Within WC, the (110) facet of Mg$_2$Pd$_3$Zn intermetallic (space group P4/mmm) (thickness t = 6.3 Å) is found to have a D(E) averaged from about 0.2 eV below to about 0.2 eV above E$_F$ of 0.447 states/eV per atom.
Within r²SCAN+D3(BJ)-ATM, the (100) surface of BaCaCuO3 (space group C2/m) (6.2 Å film) is found to have a D(E) averaged from about 0.2 eV below to about 0.2 eV above E$_F$ of 0.110 states/eV per atom.